Calculated properties

TaCl5 adsorbed on the Si-terminated TaSi2(10-12) surface was studied in RPBE//rev-vdW-DF2 (remark: the same calculation in rev-vdW-DF2 missed its lab check), where its adsorbate binding energy (negative = attractive) equals -0.06 eV and its ΔEf (vs. Ta(s), HCl(g), H2(g)) equals -3.80 eV.

Within HSE06, an As atom (bonded to 1 Al at 2.48 Å, 1 Ga at 2.49 Å and 2 In at 2.62 Å; 0.7 Å into the In0.5Ga0.5As from the interface) in a stack of pseudomorphic In0.5Al0.5As/In0.5Ga0.5As(001) (remark: one small model of the interface; the alloy is an ordered stand-in) is found to have a q_As (IAO, ground state) of -0.23 e.

Within r2SCAN on r2SCAN+rVV10 geometries, a surface W atom (bonded to 10 W, and to 2 C and Pt of the adsorbate; 0.1 Å above the adsorbate-free surface's top heavy atom) beside reacted Pt(MeCp)Me3 (split into C8H13Pt (on W) and CH3 (on W)) on bare W(110) surface (at a coverage of 0.88/nm²) (remark: other products may be lower) is found to have a Bader effective charge of tungsten in the ground state of 0.47 e and a Bader charge of W with the core hole (hole charge included) of -0.12 e.

Within ωB97X-D3(BJ), gaseous Mo(CO)3(PH3)⁻ (doublet, anion of: tricarbonyl(phosphine)molybdenum) is found to have a Hirshfeld atomic charge of Mo of -0.02 e, a min. signed Hirshfeld charge on one CO ligand of -0.32 e, a highest Hirshfeld charge on any carbonyl ligand of -0.30 e, a sum of Hirshfeld atomic charges over the phosphine ligand of -0.05 e, a Hirshfeld spin density on Mo of 0.61 and a minimum Hirshfeld spin population on a single CO ligand of 0.00.

Within r2SCAN-D4//ωB97X-D3(BJ), the gas-phase dissociative ionization e⁻ + MoCl2(PMe3) → MoCl2 + PMe3⁺ + 2 e⁻ (remark: not checked against measurements) is found to have a thermochemical onset at 0 K of 9.31 eV.

a single water molecule incorporated molecularly or as two hydroxyl groups in amorphous InGaZnO4 with a low density of 5.24 g cm⁻³ (averaged over void-adjacent sites) was studied in HSE06 (remark: a learned potential made the glass; not checked against measurements, and a related check on crystals missed), where its relative energy of the two-OH form (intact molecule taken as zero) equals -0.28 eV.

Within a collision-limit estimate on r2SCAN-D4//PBE0-D3(BJ) with Lindemann falloff, the gas-phase reaction SiH3OCH3 → SiH3O + CH3 (remark: not checked against measurements) is found to have a decadic logarithm of the maximum rate coefficient in s⁻¹ at 300 °C in 100 Pa of N2 of -14.3.

Within r2SCAN-D4//PBE0-D3(BJ), the gas-phase reaction ScEtCl2 → ScCl2 + Et (remark: not checked against measurements) is found to have a bond dissociation enthalpy, ΔH_298 of 264.9 kJ mol⁻¹.